Simulation summary

Ga₄Sn₃GeSe₄ in #8 was studied in r2SCAN+D3(BJ) (remark: doubtful: it includes the strain energy of another functional's geometry), where its energy of mixing ΔE_mix (reference states: GaGeSe and GaSnSe, both in space group R3̄m) equals 4.982 meV atom⁻¹.